Q: What does ωB97M-V//ωB97X-D3(BJ) give for the gas-phase dissociative ionization e⁻ + In(EtCp)Me → In(EtCp) + CH3⁺ + 2 e⁻ (remark: not checked against measurements)?
A: The thermochemical threshold at 0 K is 9.98 eV.

Q: What does r²SCAN-D4//ωB97X-D3(BJ) give for the gas-phase dissociative ionization e⁻ + c-C4F6 → C4F5 (SMILES F[C]1C(F)=C(F)C1(F)F) + F⁺ + 2 e⁻ (parent molecule: hexafluorocyclobutene)?
A: The thermochemical threshold at 0 K is 22.29 eV.

Task: estimate the CCSD(T)//ωB97X-D3(BJ) result for the gas-phase dissociative ionization e⁻ + Ru(O)H2 → Ru(O)H + H⁺ + 2 e⁻ (remark: not checked against measurements; some of this molecule's thresholds have a large triples correction).
Answer: thermochemical threshold at 0 K 16.38 eV

Task: estimate the PBE0-D3(BJ)//ωB97X-D3(BJ) result for the gas-phase dissociative electron attachment e⁻ + NbO(OMe)3 → NbO(OMe)2 + OCH3⁻ (remark: not checked against measurements).
Answer: thermochemical threshold at 0 K 3.06 eV

Q: What does PBE0-D3(BJ)//ωB97X-D3(BJ) give for the gas-phase dissociative ionization e⁻ + Si(iPr)Cl2 → SiCl2 + iPr⁺ + 2 e⁻ (remark: not checked against measurements)?
A: The thermochemical threshold at 0 K is 9.21 eV.

Task: estimate the ωB97M-V//ωB97X-D3(BJ) result for the gas-phase DEA channel Nb(OH)3 + e⁻ → Nb(OH)2⁻ + OH (remark: not checked against measurements; a ground state's spin is unsure).
Answer: thermochemical threshold at 0 K 4.11 eV

Q: What does CCSD(T)//ωB97X-D3(BJ) give for the gas-phase dissociative ionization e⁻ + GeEtCl2 → GeCl2 + C2H5⁺ + 2 e⁻ (remark: not checked against measurements)?
A: The thermochemical threshold at 0 K is 9.27 eV.

Q: What does B2GP-PLYP-D3(BJ)//ωB97X-D3(BJ) give for the gas-phase ion-pair formation e⁻ + nBu → CH3CH2CH2CH⁺ (rearranged) + H⁻ + e⁻ (parent molecule: butyl radical) (remark: not checked against measurements)?
A: The thermochemical threshold at 0 K is 10.22 eV.